Calculated properties

monoclinic In3Ga4N6As (space group Cm) by PET-OMat-S (machine-learned potential) -> G_H 63.75 GPa, aggregate Young's modulus Y (VRH) 162.3 GPa, ν (Hill average) 0.273, estimated Vickers hardness (empirical correlation) 9.627 GPa, polycrystalline P-wave velocity 5.734 km/s, transverse elastic wave velocity in the polycrystal 3.204 km/s
Hg2Zn3Se4Te (space group Imm2) by MACE-MPA-0 (machine-learned potential) -> G_H 17.79 GPa, aggregate Young's modulus Y (VRH) 47.35 GPa, ν (Hill average) 0.331, polycrystalline P-wave velocity 3.350 km/s, transverse elastic wave velocity in the polycrystal 1.685 km/s, Debye temperature Θ_D from the average sound velocity 186.2 K
cubic KVCl6 (potassium vanadium chloride) (space group F-43m) by SevenNet-0 (machine-learned potential) -> G_H 2.34 GPa, aggregate Young's modulus Y (VRH) 6.44 GPa, elastic stiffness c11 10.52 GPa, elastic stiffness c12 7.75 GPa, elastic stiffness c44 3.32 GPa, ν (Hill average) 0.376
orthorhombic ordered GaSb0.5P0.5 (space group Pmc21) by GAM -> G_H 38.50 GPa, aggregate Young's modulus Y (VRH) 93.27 GPa, ν (Hill average) 0.211, estimated Vickers hardness (empirical correlation) 5.813 GPa, polycrystalline P-wave velocity 4.724 km/s, transverse elastic wave velocity in the polycrystal 2.858 km/s
LiRuC2O6 (space group R-3) by DFT (r2SCAN) -> G_H 48.61 GPa, aggregate Young's modulus Y (VRH) 123.3 GPa, elastic stiffness c11 210.7 GPa, elastic stiffness c12 71.13 GPa, elastic stiffness c13 42.89 GPa, elastic stiffness c33 112.5 GPa
rhombohedral TiGaH6 (titanium gallium hydride) (space group R-3m) by hybrid DFT (HSE06) -> G_H 69.83 GPa, aggregate Young's modulus Y (VRH) 173.6 GPa, ν (Hill average) 0.243, polycrystalline P-wave velocity 7.154 km/s, transverse elastic wave velocity in the polycrystal 4.168 km/s, Debye temperature Θ_D from the average sound velocity 742.0 K
monoclinic FeI3 (iron iodide) (space group C2/m) by r2SCAN+rVV10 (remark: doubtful: the cell is unstable against strain in DFT) -> G_H 9.84 GPa, aggregate Young's modulus Y (VRH) 24.40 GPa, ν (Hill average) 0.240
tetragonal intermetallic Hf5RhNi4 (space group P4/mmm) by MACE-MPA-0 (machine-learned potential) -> G_H 40.00 GPa, aggregate Young's modulus Y (VRH) 109.8 GPa, elastic stiffness c11 192.7 GPa, elastic stiffness c12 120.5 GPa, elastic stiffness c13 118.5 GPa, elastic stiffness c33 191.5 GPa
orthorhombic Mg2Co5O7 (magnesium cobalt oxide) (space group Imm2) by rigid-ion Morse (force field) -> G_H 32.05 GPa, aggregate Young's modulus Y (VRH) 88.24 GPa, ν (Hill average) 0.377, polycrystalline P-wave velocity 6.010 km/s, transverse elastic wave velocity in the polycrystal 2.674 km/s, Debye temperature Θ_D from the average sound velocity 391.8 K
rhombohedral Sc2AsS (space group R-3m) by MACE-MPA-0 (machine-learned potential) -> G_H 61.32 GPa, aggregate Young's modulus Y (VRH) 148.2 GPa, elastic stiffness c11 162.4 GPa, elastic stiffness c12 42.66 GPa, elastic stiffness c13 52.28 GPa, elastic stiffness c33 142.5 GPa
monoclinic Pt16BiP (platinum bismuth phosphide) (space group C2/m) by PET-OMat-S (machine-learned potential) -> G_H 28.67 GPa, aggregate Young's modulus Y (VRH) 81.86 GPa, ν (Hill average) 0.428, polycrystalline P-wave velocity 3.448 km/s, transverse elastic wave velocity in the polycrystal 1.226 km/s, Debye temperature Θ_D from the average sound velocity 163.7 K
trigonal CsLiCdF6 (cesium lithium cadmium fluoride) (space group P-31c) by PET-MAD-S 1.6 (machine-learned potential) -> G_H 10.29 GPa, aggregate Young's modulus Y (VRH) 27.00 GPa, elastic stiffness c11 38.83 GPa, elastic stiffness c12 19.42 GPa, elastic stiffness c13 15.34 GPa, elastic stiffness c33 37.97 GPa
trigonal GaAl4BP6 (space group P3m1), using the GaAl4BAs6 cell parameters by DFT-PBEsol -> G_H 42.63 GPa, aggregate Young's modulus Y (VRH) 100.8 GPa, elastic stiffness c11 106.8 GPa, elastic stiffness c12 31.42 GPa, elastic stiffness c13 15.63 GPa
Mn23C6 (space group Fm-3m), at 1.5 GPa by SevenNet-l3i5 (machine-learned potential) -> G_H 84.68 GPa, aggregate Young's modulus Y (VRH) 229.2 GPa, elastic stiffness c11 373.5 GPa, elastic stiffness c12 203.8 GPa, elastic stiffness c44 84.57 GPa, ν (Hill average) 0.353
trigonal Mg2PbCl6 (magnesium lead chloride) (space group P-31m) by DFT-PBEsol -> G_H 15.35 GPa, aggregate Young's modulus Y (VRH) 40.62 GPa, elastic stiffness c11 63.62 GPa, elastic stiffness c12 31.38 GPa, elastic stiffness c13 28.47 GPa
cubic Pb2NbIrO6 (lead niobium iridium oxide) (space group Fm-3m) by DFT (LDA) -> G_H 36.96 GPa, aggregate Young's modulus Y (VRH) 105.0 GPa, elastic stiffness c11 382.7 GPa, elastic stiffness c12 138.4 GPa, elastic stiffness c44 11.55 GPa
wurtsalt ZnZrN2 (space group P3m1) by PET-MAD-S 1.6 (machine-learned potential) -> G_H 89.98 GPa, aggregate Young's modulus Y (VRH) 234.1 GPa, elastic stiffness c11 371.8 GPa, elastic stiffness c12 129.0 GPa, elastic stiffness c13 97.53 GPa, elastic stiffness c33 372.4 GPa
trigonal intermetallic Fe3CoPdNi (space group P3m1) by EAM (force field) -> G_H 57.75 GPa, aggregate Young's modulus Y (VRH) 155.7 GPa, elastic stiffness c11 284.9 GPa, elastic stiffness c12 128.7 GPa, elastic stiffness c13 103.4 GPa, elastic stiffness c33 301.3 GPa
monoclinic C26H16Se2 (space group P2/c) by SevenNet-0+D3(BJ) (machine-learned potential) (remark: doubtful: it relaxed to a cell whose proportions differ from the given one's by over 8%) -> G_H 2.79 GPa, aggregate Young's modulus Y (VRH) 7.48 GPa, ν (Hill average) 0.342
rhombohedral MgCdSeTe (space group R3m) by PET-MAD-S 1.6 (machine-learned potential) -> G_H 15.21 GPa, aggregate Young's modulus Y (VRH) 40.73 GPa, elastic stiffness c11 66.35 GPa, elastic stiffness c12 31.31 GPa, elastic stiffness c13 28.68 GPa, elastic stiffness c33 69.94 GPa
monoclinic Sc2Sn2O7 (scandium tin oxide) (space group C2/m) by DFT-PBEsol -> G_H 38.57 GPa, aggregate Young's modulus Y (VRH) 104.2 GPa, ν (Hill average) 0.351, polycrystalline P-wave velocity 6.036 km/s, transverse elastic wave velocity in the polycrystal 2.893 km/s
Be2Ag4SiGeS8 (space group Amm2) by PET-MAD-S 1.6 (machine-learned potential) -> G_H 27.19 GPa, aggregate Young's modulus Y (VRH) 71.89 GPa, ν (Hill average) 0.322, polycrystalline P-wave velocity 4.901 km/s, transverse elastic wave velocity in the polycrystal 2.511 km/s, Debye temperature Θ_D from the average sound velocity 311.6 K
In2SnF6 (space group C2/m) by PET-OMat-S (machine-learned potential) -> G_H 6.38 GPa, aggregate Young's modulus Y (VRH) 16.67 GPa, ν (Hill average) 0.307, polycrystalline P-wave velocity 2.323 km/s, transverse elastic wave velocity in the polycrystal 1.227 km/s, Debye temperature Θ_D from the average sound velocity 150.1 K
tetragonal In7P5As2 (space group I-4m2) by PET-OMAD-S (machine-learned potential) -> G_H 29.66 GPa, aggregate Young's modulus Y (VRH) 76.75 GPa, elastic stiffness c11 108.5 GPa, elastic stiffness c12 28.94 GPa, elastic stiffness c13 49.34 GPa, elastic stiffness c33 86.65 GPa
trigonal Hg3Zn5S6Se2 (space group P3m1) by Stillinger-Weber (force field) -> G_H 26.47 GPa, aggregate Young's modulus Y (VRH) 71.41 GPa, elastic stiffness c11 112.8 GPa, elastic stiffness c12 60.20 GPa, elastic stiffness c13 59.13 GPa, elastic stiffness c33 126.0 GPa
tetragonal intermetallic ZrAg5 (space group P4/mmm) by EAM (force field) -> G_H 25.67 GPa, aggregate Young's modulus Y (VRH) 70.88 GPa, elastic stiffness c11 129.5 GPa, elastic stiffness c12 67.10 GPa, elastic stiffness c13 96.71 GPa, elastic stiffness c33 119.6 GPa
orthorhombic intermetallic Fe5Pt4Mn (space group Pmmm) by MACE-MPA-0 (machine-learned potential) -> G_H 73.21 GPa, aggregate Young's modulus Y (VRH) 191.9 GPa, ν (Hill average) 0.311, polycrystalline P-wave velocity 4.442 km/s, transverse elastic wave velocity in the polycrystal 2.328 km/s, Debye temperature Θ_D from the average sound velocity 324.0 K
PdPtGe (space group P63mc) by MACE-MPA-0 (machine-learned potential) -> G_H 44.20 GPa, aggregate Young's modulus Y (VRH) 120.9 GPa, elastic stiffness c11 231.5 GPa, elastic stiffness c12 142.4 GPa, elastic stiffness c13 126.8 GPa, elastic stiffness c33 157.6 GPa
trigonal Sc3C2 (scandium carbide) (space group P-3m1) by PET-MAD-S 1.6 (machine-learned potential) (remark: doubtful: it relaxed to a cell whose proportions differ from the given one's by over 8%) -> G_H 60.14 GPa, aggregate Young's modulus Y (VRH) 146.4 GPa, elastic stiffness c11 206.9 GPa, elastic stiffness c12 73.45 GPa, elastic stiffness c13 46.91 GPa, elastic stiffness c33 95.93 GPa
tetragonal Li4WO5 (lithium tungsten oxide) (space group I4) by SevenNet-l3i5 (machine-learned potential) -> G_H 49.66 GPa, aggregate Young's modulus Y (VRH) 119.7 GPa, elastic stiffness c11 92.72 GPa, elastic stiffness c12 30.11 GPa, elastic stiffness c13 62.77 GPa, elastic stiffness c33 166.9 GPa
trigonal NaLiSnF6 (sodium lithium tin fluoride) (space group P312) by PET-OMat-S (machine-learned potential) -> G_H 26.36 GPa, aggregate Young's modulus Y (VRH) 66.90 GPa, elastic stiffness c11 77.74 GPa, elastic stiffness c12 27.57 GPa, elastic stiffness c13 34.40 GPa, elastic stiffness c33 88.56 GPa
CsRhS2 (space group R3m) by DFT-PBEsol -> G_H 37.20 GPa, aggregate Young's modulus Y (VRH) 95.11 GPa, elastic stiffness c11 138.2 GPa, elastic stiffness c12 52.07 GPa, elastic stiffness c13 40.29 GPa